Compound & Case & Method & Remark & Result \\
\hline
dissociation step *CHCCHCCHC → *CHCCHCCH + *C on the (100) facet of Rh & - & harmonic transition-state theory on rev-vdW-DF2 & this method missed its lab check on barriers; the barrier may be too low, as DFT didn't follow the whole path & 200 °C forward rate constant, log10(k/s⁻¹) 3.3; 300 °C forward rate constant, log10(k/s⁻¹) 5.0; 400 °C forward rate constant, log10(k/s⁻¹) 6.2; log10 of the reverse rate coefficient in s⁻¹ per surface site at 300 °C, for unit coverages of the reacting species 2.2 \\
reaction Mo(Cp)* + O* → Mo* + cyclo[CH(O)CHCHCHCH]* on Mo(110) & - & harmonic transition-state theory on RPBE//rev-vdW-DF2 & an adsorbate's ring lies on the surface, and has nearly left its metal; the saddle has no imaginary mode on a rigid slab; the saddle is only one stage's, and another may be higher; a lower path, on which other bonds change too, may exist; the barrier may be far too high, as the path may not begin at the reactant's lowest pose; DFT didn't follow the whole path & base-10 logarithm of the per-site forward rate constant in s⁻¹ at 200 °C and unit coverages -13.1; base-10 logarithm of the per-site forward rate constant in s⁻¹ at 300 °C and unit coverages -8.7; base-10 logarithm of the per-site forward rate constant in s⁻¹ at 400 °C and unit coverages -5.7 \\
dissociation step *CHCCHCC → *CHCCHC + *C on the (100) facet of Ir & - & harmonic transition-state theory on rev-vdW-DF2 & this method missed its lab check on barriers & 200 °C forward rate constant, log10(k/s⁻¹) 1.1; 300 °C forward rate constant, log10(k/s⁻¹) 3.2; 400 °C forward rate constant, log10(k/s⁻¹) 4.7; log10 of the reverse rate coefficient in s⁻¹ per surface site at 300 °C, for unit coverages of the reacting species -3.0 \\
reaction Ru(CH2CHCHCH2)(PhEt)* + O* → Ru(cyclo[C(CHCH3)CHCHCHCHCH])(CH2CHCHCH2)* + OH* on Ru(0001) precovered with 7.5 O per nm² & 1.59 nm² cell, PhEt: ethylbenzene & harmonic transition-state theory on rev-vdW-DF2 & this method missed its lab check on clean surfaces' barriers; an adsorbate's ring lies on the surface, and has nearly left its metal; an adsorbed state may be short-lived; the barrier may be far too high, as the path may not begin at the reactant's lowest pose; the barrier may be too low, as DFT didn't follow the whole path; may be too fast, as any rise to the separated fragments isn't counted & base-10 logarithm of the per-site forward rate constant in s⁻¹ at 200 °C and unit coverages -0.2; base-10 logarithm of the per-site forward rate constant in s⁻¹ at 300 °C and unit coverages 2.1; base-10 logarithm of the per-site forward rate constant in s⁻¹ at 400 °C and unit coverages 3.6 \\
surface reaction CH$_{3}$CNCH$_{2}$(a) → CH$_{3}$CN(a) + CH$_{2}$(a) on NiSi(010) terminated by both Ni and Si atoms (cell with b < a < c) & - & harmonic transition-state theory on optB88-vdW//rev-vdW-DF2 & the same calculation in rev-vdW-DF2 missed its lab check on barriers & 200 °C forward rate constant, log10(k/s⁻¹) 3.6; 300 °C forward rate constant, log10(k/s⁻¹) 5.5; 400 °C forward rate constant, log10(k/s⁻¹) 6.8; log10 of the reverse rate coefficient in s⁻¹ per surface site at 300 °C, for unit coverages of the reacting species -0.5 \\
reaction Co(tmeda)Cl2* → Co(CH3N(CH2)CH2CH2N(CH3)CH3)Cl2* + H* on Si-terminated CoSi2(111) precovered with 8.1 H per nm² & 1.49 nm² cell, tmeda: tetramethylethylenediamine & harmonic transition-state theory on RPBE//rev-vdW-DF2 & an adsorbed state may be short-lived; it may split as it lands; the layer has a lower arrangement that the search missed; the barrier may be far too high, as the path may not begin at the reactant's lowest pose; may be too fast, as any rise to the separated fragments isn't counted & 200 °C forward rate constant, log10(k/s⁻¹) -9.1; 300 °C forward rate constant, log10(k/s⁻¹) -5.1; 400 °C forward rate constant, log10(k/s⁻¹) -2.2 \\